## orthorhombic MnFePtNi (No. 65), pressurized to 3 GPa
LDA results
remark: doubtful
electronic density of states near the Fermi level (within about 0.2 eV): 1.305 states/eV per atom

## tetragonal ordered Hf0.25Zr0.75O2 (No. 121)
PBE results
V/N: 11 Å^3/atom

## monoclinic Ca3CoIrO6 (No. 15)
PBE+U results
net magnetic moment μ: 0.2 μB per atom

## CsCl-type NiMn, at the lattice parameters of NiZn
PBE results
remark: without LO-TO splitting
highest-frequency Γ mode without LO–TO splitting: 256 cm^-1